DFT results

crystal & space group & case & theory & result \\
\hline
Ag₃LaO₅Sn & I4/mmm, tetragonal & - & r2SCAN+rVV10 & calculated band gap 0.00 eV \\
N₄TiZr₂ & P4₁22, tetragonal & - & DFT (r2SCAN) & volume 12.6 Å³ per atom \\
Ta2CoB2 & P4/mbm & (211) surface & DFT-PBEsol & surface energy 3.35 J/m² \\
Mn2O(PO4) & C2/c & - & r2SCAN+U & lead of the best altermagnetic order over the best other -0.2 meV per magnetic atom \\
As₂LiMn₂Na & P4/nmm, tetragonal & - & DFT (r2SCAN) & magnetic moment 0.00 μB per atom \\
O₂P & Pmn2₁, orthorhombic & - & r2SCAN+rVV10 & magnetic moment 0.00 μB per atom \\
wolframite-type O₄ScTa & P2/c, monoclinic & - & DFT (r2SCAN) & calculated least direct gap 4.66 eV \\
PdTe2 & Fd-3m & - & DFT (r2SCAN) & shear modulus 10 GPa; Young's modulus 26 GPa \\
I₆TiV & P4₂/m, tetragonal & - & r2SCAN+U+rVV10 & formation energy -0.73 eV per atom \\
BF₆P & P2₁, monoclinic & - & r2SCAN+rVV10 & density 2.20 g/cm³; energy above competing phases 24 meV/atom; cohesive energy 4.65 eV/atom \\
V2MnCo3Si2 & Pn-3m & - & DFT (r2SCAN) & volume 11.1 Å³ per atom \\
TiSe2 & R-3c & - & r2SCAN+rVV10 & magnetic moment 0.00 μB per atom \\